DFT results

* PtTa2 (space group I4/mmm), (101) slab, t_film = 13.7 Å: TM (remark: doubtful: it includes the strain energy of another functional's geometry) surface energy per unit area 3.07 J m-2
* Tl2TiFCl4 (space group P4/mmm), neutral Cl vacancy, 32-atom cell: DFT-r2SCAN average outward breathing displacement of the defect's nearest neighbours 0.249 Å, largest displacement magnitude among host-lattice atoms 0.249 Å
* Ca2Ni2GaC (space group Immm): DFT-r2SCAN electronic density of states near the Fermi level (within about 0.4 eV) 0.401 states/eV per atom
* MgPbF6 (space group R-3), In substituting for Pb, 1 in 4: DFT-r2SCAN ΔE_sub 0.74 eV
* UBN (space group Cmcm), (100) slab, t_film = 5.3 Å: DFT-r2SCAN average nearest-neighbor distance 1.758 Å, film thickness (nucleus to nucleus) 3.462 Å, minimum interatomic distance 1.504 Å
* RuNb2 (space group P-3m1), (11-20) slab, t_film = 6.7 Å: DFT-r2SCAN average nearest-neighbor distance 2.679 Å, film thickness (nucleus to nucleus) 4.693 Å, minimum interatomic distance 2.585 Å
* GaCuLa (space group P-62m), (10-10) slab, t_film = 6.1 Å: PET-OMAD-S (machine-learned potential) surface energy per unit area 1.05 J m-2
* Rb8SiGeO8 (space group P1): DFT-PBEsol cell volume per atom 20.4 Å³/atom
* sodium tin bromide (NaSnBr3) (space group Cmc21), two-dimensional (2D) nanosheet, number of layers: 1: HISS computed minimum direct band gap 3.549 eV, harmonic mean of the directional hole effective masses 0.943 m₀
* ReMo3S4Se4 (space group Pmm2), neutral Se vacancy (next to 3 Mo), 24-atom supercell, referenced to the pure elements: rVV10 energy of formation 2.68 eV
* Ni5Ir (space group P-62m), (10-10) slab, t_film = 15.0 Å: DFT-HSE06 computed band gap E_g 0.00 eV
* BaSbAs (space group P3m1), (11-20) surface, 14.4 Å film: DFT-HSE06 work function 3.57 eV